First-principles data

## gadolinium-doped Hf₀.₅Zr₀.₅O₂, antipolar orthorhombic phase (Pbca), 6.25% of cation sites doped, 1.56% of oxygen sites vacant as compensation, film constrained in plane to the (001) net of the polar phase, biaxially strained by -2%, own lowest-energy orientation, alloy modeled by one Hf₁₅Zr₁₅Gd₂O₆₃ SQS
HSE06 on r2SCAN+rVV10 geometries results
remark: not checked against measurements; 4f levels left out
computed band gap (counting any defect levels): 5.1 eV

## wurtzite GaN with Y on 33.3% of the cation sites, stress-free, one quasi-random Ga32Y16N48 cell
HSE06 on r2SCAN+rVV10 geometries results
remark: this method missed its lab check
computed band gap (counting any defect levels): 3.1 eV

## perovskite modification of SrTiO₃, (111) thin film, +2% in-plane biaxial strain, Cc symmetry
DD-PBE0 on r2SCAN+rVV10 geometries results
remark: not checked against measurements; functionals give different space groups
computed band gap: 3.6 eV

## WSSe/MoSe₂ van der Waals bilayer (AbA BcB, upper layer ordered S-W-Se from the interface), stacking listed bottom to top, anions in uppercase, layers strained to a common in-plane lattice constant
rev-vdW-DF2 with spin-orbit coupling results
remark: not checked against measurements
computed band gap: 1.0 eV

## tetragonal (P42/nmc) HfO2 with Si on 6.25% of the cation sites and Ce on 6.25% of the cation sites, stress-free, one quasi-random Hf28Si2Ce2O64 cell
r2SCAN+rVV10 results
remark: not checked against measurements; the tetragonal cell is distorted, and is tetragonal only on average
computed band gap (counting any defect levels): 2.5 eV

## zinc blende ZnO with Li on 25% of the cation sites and Sc on 25% of the cation sites, stress-free, one quasi-random Zn24Li12Sc12O48 cell
GGA-PBEsol results
remark: the same calculation in HSE06 missed its lab check
computed band gap (counting any defect levels): 1.6 eV

## polar Pca2₁ phase of Hf₀.₅Zr₀.₅O₂ with 6.25 cat.% Co and compensating vacancies on 3.12% of O sites, stress-free, Hf₁₅Zr₁₅Co₂O₆₂ SQS supercell, one configuration
r²SCAN results
remark: not checked against measurements
computed band gap (counting any defect levels): 1.7 eV

## polar o-ZrO₂ (Pca21) with 12.5% La on the cation sublattice in adjacent-site clusters and 3.12% compensating vacancies on the O sublattice, unstrained Zr₂₈La₄O₆₂ supercell
HSE results
remark: not checked against measurements; the polar phase is strongly distorted
computed band gap (counting any defect levels): 5.1 eV

## perovskite SrTiO₃/SrZrO₃ (111) superlattice, P21/c phase, 1/3 cation-layer periodicity, no external stress
GGA-PBEsol results
remark: not checked against measurements
computed band gap: 3.0 eV

## Pca21-phase ZrO₂ doped with 6.25% La and 3.12% Ti (cation-site basis) and containing 1.56% compensating O vacancies (O-site basis), stress-free, Zr₂₉La₂TiO₆₃ SQS supercell, one configuration
HSE06 on r2SCAN+rVV10 geometries results
remark: not checked against measurements
computed band gap (counting any defect levels): 4.7 eV

## wurtzite ZnO, (0001) film at -1% biaxial strain, lowest unconstrained path found for polarization reversal in 48 formula units
HSE06 on r2SCAN+rVV10 geometries results
computed band gap (at the transition state): 2.6 eV

## Nb,N-codoped polar orthorhombic HfO₂ (Pca2₁) with Nb on 12.5% of cation sites and N on 6.25% of anion sites, zero stress, one Hf₂₈Nb₄O₆₀N₄ SQS supercell, best unconstrained minimum-energy path found for switching 32 f.u.
HSE06 on r2SCAN+rVV10 geometries results
computed band gap (at the transition state): 3.9 eV